1T-platinum diselenide (space group P-3m1), neutral selenium self-interstitial (Se_{i}), in the platinum-rich limit, using a cell of 27 atoms | optB88-vdW (remark: doubtful: it includes the strain energy of another functional's geometry) | ΔEf: 4.76 eV
MgAlB4 (space group Immm), neutral Al vacancy, 24-atom cell, from the pure elements | r²SCAN+D3(BJ) (remark: doubtful: it includes the strain energy of another functional's geometry) | ΔEf: 2.24 eV